Calculated properties

[PBEsol] orthorhombic ordered Hf2CrZn0.5Cd0.5 (Pmmm, no. 47), 1/1 SL: Debye temperature from elastic constants = 263.2 K
[PET-MAD-S 1.6 (machine-learned potential)] orthorhombic Ta5Ru (Cmmm, no. 65): Debye temperature from elastic constants = 274.6 K